* orthorhombic titanium disilicide [#63], vacancy-assisted Rh migration, on Ti's site, paired with a vacancy of Ti, axes a < c < b: optB86b-vdW on r²SCAN geometries (remark: not checked against measurements) solute–vacancy binding enthalpy at 0 K (positive when the pair is bound) 0.10 eV
* cubic hafnium(IV) carbide [#225], vacancy-assisted Cd migration, on C's site, paired with a vacancy of C: PBEsol on r²SCAN geometries (remark: not checked against measurements) solute–vacancy binding enthalpy at 0 K (positive when the pair is bound) 0.15 eV
* tetragonal Al₃Ru₂ [#139], vacancy-assisted Zr migration, on Al's site, paired with a vacancy of Al: RPBE on r²SCAN geometries (remark: not checked against measurements; a lower, disordered structure isn't counted) solute–vacancy binding enthalpy at 0 K (positive when the pair is bound) 0.02 eV
* cubic hafnium(III) nitride [#225], vacancy-assisted Ge migration, on Hf's site, paired with a vacancy of Hf: optB86b-vdW on r²SCAN geometries (remark: not checked against measurements) solute–vacancy binding enthalpy at 0 K (positive when the pair is bound) 0.07 eV
* TaN [P-62m], K migration by the vacancy mechanism, on Ta's site, paired with a vacancy of Ta: PBEsol on r²SCAN geometries (remark: not checked against measurements; may not be converged with the cell's size) solute–vacancy binding enthalpy at 0 K (positive when the pair is bound) 1.09 eV
* hexagonal titanium diboride [#191], vacancy-assisted Sc migration, on Ti's site, paired with a vacancy of Ti: DFT-r2SCAN (remark: not checked against measurements; may not be converged with the cell's size) solute–vacancy binding enthalpy at 0 K (positive when the pair is bound) -0.14 eV
* Mo2C [Pbcn], Pt migration by the vacancy mechanism, on Mo's site, paired with a vacancy of Mo, axes a < c < b: PBEsol on r²SCAN geometries (remark: not checked against measurements) solute–vacancy binding enthalpy at 0 K (positive when the pair is bound) 0.49 eV
* hexagonal AlCTi₂ [#194], vacancy-assisted Bi migration, on Al's site, paired with a vacancy of Al: PBEsol on r²SCAN geometries (remark: not checked against measurements) solute–vacancy binding enthalpy at 0 K (positive when the pair is bound) 0.24 eV